Simulation summary

Formula  Space group  Case  Method  Remark  Result
HfMn6Sn6  P6/mmm  (10-11) surface, 12.2 Å film  v2-sregTM  -  density of states within about 0.2 eV of the Fermi level 0.505 states/eV per atom; spin polarisation near the Fermi level -1.57 %; largest spin moment on one atom 3.046 μB
MgCd2ZnTe4  C2  Bi substituting for Te (site 1 of 5), 1 in 16  r2SCAN  -  calculated widest gap near the Fermi level 1.355 eV; calculated gap between filled and empty levels 0.000 eV
Nb14WZn  P4/mmm  neutral Nb vacancy (site 4 of 5), 32-atom cell, from the pure elements  PBEsol  -  formation energy 3.31 eV
cubic hafnium pyrovanadate  #205  Hf-site La, 1 in 4  r2SCAN  -  lattice constant a 9.038 Å; mean distance from the doped site to its 6 nearest neighbours 2.395 Å; change in volume per atom 5.659 %
In4Te2SeS  R3m  Cl substituting for Te (site 2 of 2), 1 in 8  r2SCAN+D4  -  calculated gap between filled and empty levels 0.000 eV
L12 Co3V  -  vanadium-site Al, 1 in 8  r2SCAN  -  lattice constant a 3.478 Å; mean distance from the doped site to its 12 nearest neighbours 2.480 Å; change in volume per atom 0.166 %
SnHfS4  #156  neutral Hf-on-Sn antisite (site 1 of 2), 48-atom cell  HSE06+D3(BJ)  -  calculated widest gap near the Fermi level 1.440 eV; calculated gap between filled and empty levels 1.440 eV
tantala  #59  O-site Si (site 1 of 3), 10% Si  mTASK  doubtful: the moment doesn't fit the electron count, so bands are partly filled on this k-mesh  net spin moment of the cell 0.878 μB; largest spin moment on one atom 0.235 μB